DFT results

formula & space group & case & functional & remark & result & experimental value \\
\hline
LiNa3Cl4 & P-43m & - & PET-OMAD-S (machine-learned potential) & without LO-TO splitting & top zone-centre optical mode 311 cm-1 & - \\
Bi3SbTe6 & - & atomically thin sheet, +1.2% in-plane biaxial strain & r2SCAN & - & electron affinity 4.4 eV & - \\
La2KRbS4 & C2/m & - & rev-vdW-DF2 & doubtful: it includes the strain energy of another functional's geometry & enthalpy of formation -2.1 eV atom⁻¹ & - \\
AuNaBr2 & R-3m & pressurized to 0.5 GPa & r2SCAN & doubtful & c-axis lattice parameter 19.24 Å & - \\
rock-salt TiN & - & (110) biaxial strain, ε = -0.75% & MEAM (force field) & - & strain energy per atom 2.247 meV per atom; mean in-plane stress (negative in compression) -5.097 GPa & - \\
ZnGaInO4 & R3m & - & MACE-MPA-0 (machine-learned potential) & - & average volume per atom 12 Å3/atom & - \\
LiNbO3-type TaLiO3 & - & - & SevenNet-0 (machine-learned potential) & - & G_Hill 71.96 GPa; VRH-averaged elastic modulus E 178.3 GPa; elastic modulus C11 197.2 GPa; elastic modulus C12 53.38 GPa; elastic modulus C13 75.44 GPa; elastic modulus C33 230.4 GPa & shear modulus = 92.02 GPa (trigonal, 298 K, Hill average of single-crystal elastic constants), Young's modulus = 200 GPa (approximate value), C11 = 237.8 GPa (trigonal, single crystal, 293 K, ultrasonic), C12 = 47 GPa (trigonal, single crystal, constant electric field), C13 = 80 GPa (single crystal, 298 K, constant field), C33 = 277 GPa (trigonal, single crystal) \\
Cr2CuAgO4 & C2/m & strained +4.5% in shear between [100] and [010] & LDA & - & highest spin moment of any atom 2.715 μB; strain energy per atom 1.688 meV per atom; shear stress σs 1.107 GPa & - \\
Al7Ni & Cmmm & -3% uniaxial strain parallel to [100] & PBE+rVV10L & - & electronic density of states near the Fermi level (within about 0.2 eV) 0.400 states/eV per atom & - \\
Sc2S2Se & P-3m1 & - & LDA & - & hole eff. mass (directional harmonic avg.) 1.244 mₑ & - \\
rock-salt CdTe & Fm-3m & +0.5% biaxial strain in the (001) plane & PBE & - & average electron speed at the Fermi level 4.874 10⁵ m/s; strain energy per atom 0.412 meV per atom; mean in-plane stress (negative in compression) 0.444 GPa & - \\
TaSbO5 & I4mm & at 4 GPa & PBEsol & - & average volume per atom 18 Å3/atom & - \\